| formula | space group | case | method | remark | result |
|---|---|---|---|---|---|
| N2IBrCl2 | P-1 | - | r2SCAN+D3(BJ) | doubtful | hole effective mass (harmonic mean over directions) 1.409 m₀ |
| BSi2P | I-42d | - | TASK | - | hole effective mass (harmonic mean over directions) 0.269 m₀ |
| Sn2AgYS4 | P2/m | - | r²SCAN | doubtful | hole effective mass (harmonic mean over directions) 0.291 m₀ |
| ordered K0.2Na0.8Br | R-3m | - | GGA-PBEsol | - | hole effective mass (harmonic mean over directions) 1.428 m₀; Hill shear modulus 11.03 GPa; Hill-averaged Young's modulus 27.95 GPa; second-order elastic constant C11 33.11 GPa; second-order elastic constant C12 11.80 GPa |
| AgNa3I3Br | Pm-3m | - | r²SCAN | doubtful | hole effective mass (harmonic mean over directions) 0.490 m₀ |
| CdKRbO2 | I4mm | - | r²SCAN | - | hole effective mass (harmonic mean over directions) 2.117 m₀ |
| ZnCdGeSe4 | I-4 | - | r²SCAN | doubtful | hole effective mass (harmonic mean over directions) 0.351 m₀ |
| MgCdPbSiPAs3 | P1 | - | GGA-PBEsol | doubtful: the gap is so narrow that the bands may be inverted | hole effective mass (harmonic mean over directions) 0.084 m₀ |
| Zn2Mg4Te3S3 | P1 | - | LDA | - | hole effective mass (harmonic mean over directions) 0.500 m₀ |
| NbCu3Se3Te | R3m | - | r²SCAN | - | hole effective mass (harmonic mean over directions) 0.542 m₀ |
| Hf2Se4BrCl3 | P1 | - | rVV10 | - | hole effective mass (harmonic mean over directions) 1.958 m₀; Hill shear modulus 12.79 GPa; Hill-averaged Young's modulus 33.29 GPa; max. Γ phonon freq. (computed cell) 293.9 cm⁻¹; E_mix (ref. HfSe2Cl2 and HfSe2Br2, both P-1) 0.901 meV per atom; Hill-averaged Poisson ratio 0.302 |
| NaIrTe2 | R3m | - | HLE17 | - | hole effective mass (harmonic mean over directions) 0.669 m₀ |
| ZnCaBa2C4O12 | Pm | - | GGA-PBEsol | doubtful | hole effective mass (harmonic mean over directions) 2.378 m₀ |
| Pt2Rb3CsH4 | Amm2 | - | r2SCAN+SOC | doubtful | hole effective mass (harmonic mean over directions) 2.615 m₀ |
| Zn2CaAs2 | P-3m1 | -3% biaxial strain in the (0001) plane | LDA | - | hole effective mass (harmonic mean over directions) 0.146 m₀ |
| InGa5Se6 | Cm | - | HSE06+D3(BJ) | - | hole effective mass (harmonic mean over directions) 0.489 m₀; E_mix (ref. GaSe and InSe, both C2/m) -0.251 meV per atom |